DFT results

| Crystal | Symmetry | Case | Method | Remark | E_surf [J/m2] |
|---|---|---|---|---|---|
| MgCd3S4 | P-43m | (210) surface | r2SCAN+rVV10 | - | 0.8 |
| Mn4FeAl5 | P4/mmm | (110) face | r2SCAN meta-GGA | - | 1.8 |
| ZnHfN2 | Pna21 | (210) face | r2SCAN meta-GGA | may be polar | 1.9 |
| SrNiGe2 | Cmcm | (111) surface, no spin | r2SCAN meta-GGA | - | 0.9 |
| TiFe14Si | Cmmm | (110) face | r2SCAN meta-GGA | - | 2.5 |
| FeCo3Ge | R3m | (0001) surface | r2SCAN meta-GGA | - | 1.9 |
| Sr3Ga2O6 | R-3 | (3-1-21) surface | r2SCAN meta-GGA | may be polar | 1.0 |
| Zr4C3 | C2/m | (100) face | r2SCAN meta-GGA | - | 1.4 |
| Ag2CdSnTe3S | Cm | (001) face | r2SCAN+rVV10 | - | 0.3 |
| BaGa2O4 | P63 | (0001) face | r2SCAN meta-GGA | - | 1.0 |
| Co2Ge3 | C2/c | (010) face | r2SCAN meta-GGA | - | 1.1 |
| SnGeSe2 | Pm | (111) face | r2SCAN+rVV10 | - | 0.3 |
| CdAl10O16 | R3m | (01-12) face | r2SCAN meta-GGA | - | 1.2 |
| Ta2Ni3Se8 | Pbam | (110) face, no spin | r2SCAN meta-GGA | - | 0.2 |
| Nb7Mo2 | Immm | (011) face | r2SCAN meta-GGA | - | 2.7 |
| NbRuB | Pmma | (101) face | r2SCAN meta-GGA | - | 3.2 |
| Pb2MgUO6 | P21/c | (11-1) face | r2SCAN meta-GGA | perhaps lowered by a distortion | 0.6 |
| Bi2GeS4 | R3m | (10-17) face | r2SCAN+rVV10 | - | 0.5 |
| PdPtB | Fdd2 | (010) surface | r2SCAN meta-GGA | - | 1.4 |
| Sb2TeBr | R-3m | (0001) surface | r2SCAN+rVV10 | - | 0.1 |
| YCo3Ni2 | Cmmm | (130) face | r2SCAN meta-GGA | - | 2.0 |
| SnTe2 | P-3m1 | (01-12) face | r2SCAN+rVV10 | - | 0.3 |
| B6P | R-3m | (10-14) face | r2SCAN meta-GGA | - | 3.3 |
| InGa2AlO6 | Cm | (40-1) face | r2SCAN meta-GGA | - | 1.1 |
| ScMo2O6 | P21/c | (010) surface | r2SCAN meta-GGA | - | 1.1 |
| Ti4Zn2O | Fd-3m | (211) face | r2SCAN meta-GGA | - | 1.9 |
| pseudobrookite-type MgTi2O5 | - | (100) face | r2SCAN meta-GGA | - | 1.0 |
| RhSbS | P213 | (211) face | r2SCAN meta-GGA | may be polar | 1.4 |
| RuCu2Ga7 | P4/mnc | (112) face | r2SCAN meta-GGA | - | 1.0 |
| Ti3Nb2Mo | P21/m | (012) face | r2SCAN meta-GGA | - | 2.3 |
| MnCuGa | P63/mmc | (0001) face | r2SCAN meta-GGA | - | 1.5 |
| Nb3Pd | Pm-3n | (211) face | r2SCAN meta-GGA | - | 2.4 |